At the PBEsol+D3 level, the (110) surface of rutile ZnF2 [P42/mnm] (6.8 Å film) shows an ionisation energy of 8.4 eV.
According to HSE06@PBE, a two-dimensional crystal of Mo$_2$STe$_3$ [#8] (2L) (remark: doubtful) has an ionisation energy of 5.4 eV.
According to PBE, the (010) facet of GeO$_4$Sn [#65] (13.1 Å thick layer) has an ionisation energy of 7.4 eV.
At the LDA level, a two-dimensional crystal of Sb$_2$SeTe$_2$ [#160] (1-layer) (remark: doubtful) shows an ionisation energy of 5.7 eV.